| formula | space group | case | functional | remark | result |
|---|---|---|---|---|---|
| NiMo2B4 | Immm | - | r2SCAN | the magnetic order is undecided | site magnetic moment (max.) 0.60 Bohr magnetons; magnetization 0.17 T; absolute spin polarisation at the Fermi level 5 %; energy advantage of parallel spin alignment over the best alternative arrangement 2 meV per magnetic atom |
| manganous thiocyanate | C2/m | - | r2SCAN+rVV10 | - | heat of formation -0.09 eV per atom |
| CsRb2SeF | Pna21 | (111) surface | r2SCAN | - | surface energy 0.28 J/m2 |
| Bi16Te23 | P-3m1 | - | r2SCAN+rVV10 | - | volume per atom 34.9 Å³ per atom |
| V5S6 | C2/m | (001) surface plane | r2SCAN | on (001), O next to V, H to S | r2SCAN activation energy for H2O dissociation from the gas phase 0.32 eV; DFT-r2SCAN reaction barrier for H2O dissociation from the adsorbed molecular precursor 1.20 eV; TS energy for H2O bond scission calculated with the r2SCAN meta-GGA 0.32 eV; r2SCAN dissociative adsorption energy of H2O (adjacent fragments) -0.09 eV |
| Pb4AuPt3 | P-3m1 | - | r2SCAN | - | net magnetization 0.00 μ_B/atom |
| AuRbO | I4/mmm | - | r2SCAN | - | net magnetization 0.00 μ_B/atom |
| SbAs3Se6 | P21/m | (10-2) surface plane | band alignment (HSE06, as a correction to r2SCAN+rVV10) | about 0.4 eV more on a face of like energy | HSE06 driving force for water oxidation at pH 7 -0.22 eV |
| Cs2BeSiTe4 | C2 | neutral Si vacancy | r2SCAN | - | change in net magnetic moment per vacancy 0.00 Bohr magnetons |
| AlIn2K3Te6 | I4/mcm | - | r2SCAN+rVV10 | - | volume per atom 33.2 Å³ per atom |
| Cu2O3 | R-3c | - | r2SCAN+U | - | G-modulus 97 GPa; E-modulus 251 GPa |
| GdSeI | Pmmn | (001) surface | r2SCAN+rVV10 | - | surface energy 0.10 J/m2 |
| Sn6Ni7Zr6 | P-4m2 | (101) surface plane, spin polarization neglected | r2SCAN | - | surface energy 1.93 J/m2 |
| Pd3Ni18Ta7 | C2/m | (22-3) surface plane | RPBE | - | RPBE ΔE_ads(*O) -1.14 eV; RPBE ΔE_ads(*C) 2.04 eV; carbon adsorption energy minus oxygen adsorption energy calculated with the RPBE functional 3.17 eV |
| ScSbO3 | P-31c | - | r2SCAN+rVV10 | - | hole polaron level above the VBM 0.69 eV; self-trapped hole (STH) binding energy 0.03 eV |
| Cr2WO6 | Pbcn | - | r2SCAN+U | - | oxygen evolution overpotential η 1.17 V; reaction Gibbs energy ΔG of the OH-to-O step 1.02 eV; ΔG(*OH) 0.54 eV |
| Nb6Zr12Hf8CaN27 | Fm-3m | - | r2SCAN | - | mass per unit volume 9.22 g/cm³; E_coh 7.10 eV per atom; total density of states (TDOS) at EF 0.298 per eV per atom |
| VNb2Ba3O9 | P-3m1 | - | r2SCAN | - | bulk modulus B 151 GPa |
| Bi2Ti5O4 | I4/mmm | - | r2SCAN | - | G-modulus 25 GPa; E-modulus 68 GPa |
| NaAlC | P4/nmm | - | HSEsol | - | heat of formation 0.13 eV per atom |
| PbLa2S4 | I-42d | - | r2SCAN | - | G-modulus 29 GPa; E-modulus 77 GPa |
| Ti5Si4 | Pnma | O interstitial defect | r2SCAN | - | binding energy Eb of one inserted O atom 2.89 eV; change in cell volume induced by one extra oxygen atom 6.0 Å³; net cell magnetic moment change ΔM for one added O atom 0.00 Bohr magnetons |
| W3ZrSr2Ba2O6N6 | Cc | - | r2SCAN+rVV10 | - | G-modulus 65 GPa; E-modulus 169 GPa |
| MgHfTe3 | R-3 | - | r2SCAN+rVV10 | - | net magnetization 0.00 μ_B/atom |
| Ni2LiH3 | I4/mmm | (001) surface plane | r2SCAN | - | r2SCAN energy change on adsorption of H2 without dissociation -0.18 eV |
| GaRh2Fe3 | Immm | - | r2SCAN | - | volume per atom 12.9 Å³ per atom |
| Fe3Ni4Al | I4/mmm | - | r2SCAN | - | G-modulus 81 GPa; E-modulus 212 GPa |
| Ta3CsSi6N12 | P-62m | compare: mixture | RPBE | - | V_RPBE 13.69 Å³ per atom; formation energy computed using the RPBE functional -0.861 eV per atom; maximum atomic moment m_max at the RPBE level 0.00 Bohr magnetons |
| H9O49PbFe5S12 | P1 | - | r2SCAN+U+rVV10 | - | volume per atom 12.0 Å³ per atom |
| Zn2Ni20MoB6 | Fm-3m | (111) surface plane | RPBE | - | ΔE_OH* (RPBE) 0.06 eV; RPBE adsorption energy of H relative to that of OH -0.42 eV |
| InCdAsTe | Pmn21 | - | r2SCAN+rVV10 | - | heat of formation -0.41 eV per atom |
| Ag3Cd2Al3 | P3m1 | (0001) surface | r2SCAN | - | surface energy 0.29 J/m2 |